We ran r2SCAN ΔSCF on HSE06 geometries on a Si atom (bonded to 1 N at 1.82 Å and 3 Si at 2.35 to 2.43 Å; bonded to the added N; 5.0 Å into the Si from the interface) at N on Si's site with added H (charge 0; 3.5 Å into the Si from the interface) in a stack of SiO2-covered Si(001) (remark: atoms' shifts narrowly missed their lab check; one small model of the interface; the frozen core made Si's shifts 12% too large in test molecules) and found that its Si 2p binding energy shift with respect to the same atom without the defect is 0.93 eV.